First-principles data

We ran PET-OMat-S (machine-learned potential) on orthorhombic Pt3Zn3Sn2 intermetallic [Pmm2] (uniaxial strain ε = -0.8% along [100]) and found that its elastic strain energy is 0.259 meV/atom and its tension-positive uniaxial stress is -0.591 GPa.
When CoCu3 [R-3m] is calculated with EAM (force field), the bulk elastic modulus is 134 GPa.
When rhombohedral rubidium sodium chromium fluoride (Rb2NaCr3F12) [R-3m] is calculated with DFT (r2SCAN), the largest single-site spin moment (m_max) is 2.860 μB.
We ran DFT (r2SCAN) on zinc-blende GaBi [F-43m] and found that its atomic volume is 32.0 Å³/atom.